DFT results

formula; space group; functional; result
Ag1 F6 Ir1 Ni1; P-31c; r2SCAN+U; "percent change in lattice parameter a per 1% change in volume 0.06; relative change in cell parameter c (%) for a relative volume change of 1% 0.88"
Cu2 Pr1 Si2; I4/mmm; r2SCAN; "percent change in lattice parameter a per 1% change in volume 0.34; relative change in cell parameter c (%) for a relative volume change of 1% 0.32"
LaRh2P2; P4/nmm; r2SCAN; "percent change in lattice parameter a per 1% change in volume 0.35; relative change in cell parameter c (%) for a relative volume change of 1% 0.31"
Ga1 O1 Sc3; Cmcm; r2SCAN; "percent change in lattice parameter a per 1% change in volume 0.34; percent change in lattice parameter b per 1% change in volume 0.40; relative change in cell parameter c (%) for a relative volume change of 1% 0.26"
ScNi4As2; P42/mnm; r2SCAN; "percent change in lattice parameter a per 1% change in volume 0.39; relative change in cell parameter c (%) for a relative volume change of 1% 0.23"
B3 In1 O9 Sr3; R-3; r2SCAN; "percent change in lattice parameter a per 1% change in volume 0.40; relative change in cell parameter c (%) for a relative volume change of 1% 0.19"
Cu1 Mn1 O2; C2/m; r2SCAN+U; "percent change in lattice parameter a per 1% change in volume 0.70; percent change in lattice parameter b per 1% change in volume 0.25; relative change in cell parameter c (%) for a relative volume change of 1% 0.10"
D022 VPt3; I4/mmm; r2SCAN; "percent change in lattice parameter a per 1% change in volume 0.32; relative change in cell parameter c (%) for a relative volume change of 1% 0.36"